We ran PET-OMat-S (machine-learned potential) on the B11 TiAu(100) surface (9.9 Å thick layer) and found that its surface energy is 1.73 J/m².